First-principles data

Q: What does r2SCAN give for SnSi3C [Imm2, no. 44]?
A: The ΔE_f is 0.37 eV/atom.

Task: estimate the optPBE-vdW result for a neutral Ge-on-Ni antisite in Ti2PtNiGe2 [P-4m2] (24-atom cell) (remark: doubtful: the moment doesn't fit the electron count, so bands are partly filled on this k-mesh).
Answer: total magnetization of the cell 1.888 μB and maximum spin magnetic moment on a single atom 0.294 μB

Task: estimate the GW (G0W0 from r2SCAN) result for Mg3Cd3SSe5 [Cm, no. 8].
Answer: calculated max. energy gap near E_F 2.680 eV and calculated E_gap (HOMO-LUMO) 2.680 eV

Task: estimate the MS-PBEl result for LaYSeS [R3m, no. 160].
Answer: density of states within about 0.4 eV of the Fermi energy 0.436 states/eV per atom

Task: estimate the HSE06 result for the (010) surface of cotunnite HfO2 [Pnma] (9.9 Å film).
Answer: average nearest-neighbour interatomic distance 2.056 Å, distance between the top and bottom atomic planes of the slab 10.00 Å and shortest interatomic distance 1.963 Å

Q: What does r2SCAN give for neutral interstitial hydrogen in LiIO3 [P3, no. 143] (30-site supercell)?
A: The max. displacement of host atoms is 0.434 Å.

Task: estimate the r2SCAN result for a neutral C interstitial in Hf5Al2N3 [R-3m] (40-atom cell).
Answer: density of states within about 0.4 eV of the Fermi energy 0.320 states/eV per atom

Task: estimate the r2SCAN result for the (11-20) surface of CaLaPt4In2 [P-6m2] (4.6 Å film).
Answer: density of states within about 0.2 eV of the Fermi energy 0.518 states/eV per atom

In the lab, bulk CaO (Fm-3m) shows a band gap of 6.9 eV (direct, from optical data).
Task: estimate the HISS result for the (10-11) surface of CaO [P63/mmc] (8.3 Å film).
Answer: calculated VBM–CBM gap 4.12 eV

Q: What does HSE06 give for the (101) surface of MgLa2Cu2 [P4/mbm, no. 127] (t_film = 3.5 Å)?
A: The workfunction is 2.92 eV.

Task: estimate the LDA result for a neutral iron vacancy in FePSe [P21/c, no. 14] (vs. pure elements, 48 atoms/cell) (remark: doubtful: it includes the strain energy of another functional's geometry).
Answer: formation enthalpy 3.47 eV

Task: estimate the HSE06 result for the (101) surface of Co4PdAl5 [P4/mmm, no. 123] (t_film = 8.3 Å).
Answer: density of states within about 0.2 eV of the Fermi energy 0.235 states/eV per atom, spin polarization near E_F 19.53 % and maximum spin magnetic moment on a single atom 2.042 μB